Q: What does DFT-r2SCAN give for Ru<sub>2</sub>SbAsS<sub>2</sub> (P2<sub>1</sub>)?
A: The CBM effective mass is 1.00 mₑ.

Q: What does DFT-PBEsol give for AlGaTiO<sub>5</sub> (Cmc2<sub>1</sub>) (remark: doubtful)?
A: The CBM effective mass is 2.20 mₑ.